{"formula": "zinc-blende cadmium telluride (110)", "case": "11.4-Å-thick slab", "xc": "DFT (PBE)", "remark": "doubtful: it includes the strain energy of another functional's geometry", "surface energy per unit area [J/m2]": 0.2}
{"formula": "PdAu (11-20)", "sg": "P-6m2, no. 187", "case": "4.2-Å-thick slab", "xc": "DFT (PBE)", "remark": "doubtful: it includes the strain energy of another functional's geometry", "surface energy per unit area [J/m2]": 1.3}
{"formula": "β-germanium telluride (100)", "case": "6.0-Å-thick slab", "xc": "DFT (PBEsol)", "remark": "doubtful: the cells may differ in a second way, such as a distortion that only some of them made, so their differences needn't come from the stated change", "surface energy per unit area [J/m2]": 0.2}
{"formula": "Ni2Ge (dinickel germanide)", "sg": "P63/mmc, no. 194", "case": "(11-20) surface, 4.0-Å-thick slab", "xc": "PW91", "remark": "doubtful: it includes the strain energy of another functional's geometry", "surface energy per unit area [J/m2]": 1.4}
{"formula": "ZrP2 (zirconium diphosphide)", "sg": "Pnma, no. 62", "case": "(010) surface, 7.0-Å-thick slab", "xc": "DFT (PBEsol)", "surface energy per unit area [J/m2]": 1.7}
{"formula": "Pt2AgCu4Al3 (010)", "sg": "Cm, no. 8", "case": "6.3-Å-thick slab", "xc": "DFT (PBEsol)", "remark": "doubtful: it includes the strain energy of another functional's geometry", "surface energy per unit area [J/m2]": 1.6}
{"formula": "YSc2N3 (010)", "sg": "Immm, no. 71", "case": "6.9-Å-thick slab", "xc": "DFT-LDA", "surface energy per unit area [J/m2]": 1.4}
{"formula": "FeSi-type chromium monosilicide (001)", "case": "9.1-Å-thick slab", "xc": "DFT (PBEsol)", "remark": "doubtful", "surface energy per unit area [J/m2]": 2.5}
{"formula": "NaSi2N3 (110)", "sg": "Cmc21, no. 36", "case": "14.3-Å-thick slab", "xc": "PET-MAD-S 1.6 (machine-learned potential)", "surface energy per unit area [J/m2]": 1.5}
{"formula": "hcp hafnium (10-10)", "case": "8.2-Å-thick slab", "xc": "r2SCAN meta-GGA", "remark": "doubtful: it includes the strain energy of another functional's geometry", "surface energy per unit area [J/m2]": 2.1}
{"formula": "HfTa2NbO8 (010)", "sg": "Imm2, no. 44", "case": "3.5-Å-thick slab", "xc": "r2SCAN meta-GGA", "remark": "doubtful: it includes the strain energy of another functional's geometry", "surface energy per unit area [J/m2]": 1.3}
{"formula": "galena (lead sulfide)", "sg": "Fm-3m, no. 225", "case": "(110) surface, 6.3-Å-thick slab", "xc": "DFT (PBEsol)", "surface energy per unit area [J/m2]": 0.7}